DFT results

Task: estimate the r²SCAN result for Ca3YIn4 intermetallic [P4/mmm].
Answer: absorption cross section per unit volume of a small sphere in water from 400 to 700 nm 19 μm²/μm³ and absorption cross section per unit volume of a small sphere in water from 700 to 1350 nm 6.6 μm²/μm³